{"formula": "trigonal HgPbBi2", "sg": "P3m1, #156", "xc": "PW91", "remark": "doubtful", "mean Fermi velocity [10⁵ m/s]": 4.092}